First-principles data

## Ba3ZrHf2O9 [P4/mmm, no. 123], -1.5% uniaxial strain parallel to [001]
LDA results
energy relative to the unstrained cell: 3.658 meV/atom
uniaxial stress, positive in tension: -5.449 GPa

## kyanite (Al2SiO5), +1% uniaxial strain parallel to [001]
rigid-ion Morse (force field) results
energy relative to the unstrained cell: 0.779 meV/atom
uniaxial stress, positive in tension: 2.633 GPa